Relaxed structures from a DFT study of the aqueous cleavage of the Si-C bond of SiF3-CH2SiH3 (a cluster model of SiC or SiCO) by water; 3 further explicit waters

They can include metastable forms and fragments. Learned potentials proposed many of the starting structures.

The products' complex (1 C, 3 F, 13 H, 4 O and 2 Si atoms, singlet), relaxed in B3LYP-D4 in a continuum of water:
23
pbc="F F F"
F 2.108 -0.964 1.201
Si 2.291 -0.377 -0.305
F 3.355 0.853 -0.38
F 3.463 -1.508 -0.654
C -1.402 -1.855 0.711
Si -3.084 -1.39 0.047
O 0.975 0.878 0.18
O 1.538 2.789 1.855
O 1.39 -0.816 -1.602
O -0.638 1.119 -1.894
H -1.451 -2.813 1.253
H -1.03 -1.083 1.402
H -3.592 -2.416 -0.903
H -4.079 -1.248 1.143
H -3.035 -0.091 -0.681
H 1.199 1.623 0.825
H 1.43 2.503 2.777
H -0.577 1.812 -2.571
H 2.468 3.062 1.789
H -0.677 -1.959 -0.112
H 0.594 -0.295 -1.826
H -1.587 0.979 -1.737
H 0.342 1.196 -0.519
